Calculated properties

Q: What does r²SCAN give for Ag9Zr in C2/m?
A: The interband part of Im ε(ω) at a photon energy of 0.5 eV is 47, the interband part of Im ε(ω) at a photon energy of 0.75 eV is 51, the interband part of Im ε(ω) at a photon energy of 1 eV is 43, the interband part of Im ε(ω) at a photon energy of 1.25 eV is 34, the interband part of Im ε(ω) at a photon energy of 1.5 eV is 29 and the interband part of Im ε(ω) at a photon energy of 2 eV is 23.

Q: What does r²SCAN give for Pt2CeCaAs2 in P-3m1?
A: The interband part of Im ε(ω) at a photon energy of 0.5 eV is 23, the interband part of Im ε(ω) at a photon energy of 0.75 eV is 20, the interband part of Im ε(ω) at a photon energy of 1 eV is 28, the interband part of Im ε(ω) at a photon energy of 1.25 eV is 26, the interband part of Im ε(ω) at a photon energy of 1.5 eV is 17 and the interband part of Im ε(ω) at a photon energy of 2 eV is 13.